Q: What does r2SCAN+rVV10 give for the reaction NH3(g) → NH2* + H* (dissociative adsorption) at the two atoms of one dimer (bare Ge and bare Ge) on otherwise H-passivated Si(001)-2×1 surface (2.36 nm² cell)?
A: The length of the new N-Ge bond in the product is 1.86 Å and the length of the new H-Ge bond in the product is 1.54 Å.

Q: What does r2SCAN+rVV10 give for the reaction Hf(NMe2)3* → Hf(NMe2)2* + NMe2* (further dissociation; following Hf(NMe2)4 → Hf(NMe2)3* + NMe2*; the grafted Hf is bonded to three Ge of the surface) on Ge(100)-p(2×2) with tilted dimers and no adsorbates (1.28 nm² cell)?
A: The length of the new N-Ge bond in the product is 1.95 Å.